formula, symmetry, system, method, remark, result
gold, Fm-3m, "Au-site As at the (111) ISF, relative to its site in the bulk", PBEsol on rescaled r2SCAN geometries (VASP), not checked against measurements, "E_seg (hexagonal stacking, 1.2 Å from the fault midplane) -0.089 eV; site energy at 3.6 Å from the fault center (cubic stacking) -0.049 eV"
germanium, P6_3/mmc, "Al substituting for Ge at the I3-type (T2) stacking fault on the (0001) plane, charge -1, relative to its site in the bulk", HSE06 on r2SCAN geometries (VASP), not checked against measurements, "E_seg (hexagonal stacking, 1.2 Å from the fault midplane) 0.006 eV; site energy at 2.1 Å from the fault center (cubic stacking) 0.004 eV; E_seg (hexagonal stacking, 5.3 Å from the fault midplane) 0.002 eV"
silicon, Fd-3m, "germanium at a substitutional silicon site at the extrinsic stacking fault on the (111) plane, charge 0, relative to its site in the bulk", HSE06 on r2SCAN geometries (VASP), not checked against measurements, "site energy at 1.2 Å from the fault center (cubic stacking) 0.006 eV; E_seg (hexagonal stacking, 2.0 Å from the fault midplane) -0.014 eV; E_seg (hexagonal stacking, 4.3 Å from the fault midplane) -0.014 eV"
silicon carbide, P6_3mc, "interstitial Cu at the (4,1) stacking fault on the (0001) plane, 4H polytype, Zhdanov numbers counted towards the Si face, charge +1, relative to its lowest site in the bulk on the polar fault's lower-energy side", r2SCAN (VASP), not checked against measurements; uncertain by about 0.005 eV from the potential step across the fault, "site energy at 4.1 Å from the fault center toward the cation face, next to 3 C 0.440 eV; site energy E_site for a position adjacent to 4 C and offset 8.5 Å from the middle of the fault toward the anion-polar face 0.003 eV; defect site energy at a distance of 8.5 Å from the central plane of the fault in the cation-face direction (coordination: 4 Si, 6 C) 1.686 eV; defect site energy at a distance of 9.1 Å from the central plane of the fault in the anion-face direction (coordination: 4 Si, 6 C) 1.615 eV; site energy E_site for a position adjacent to 3 C and offset 11.0 Å from the middle of the fault toward the anion-polar face 0.322 eV"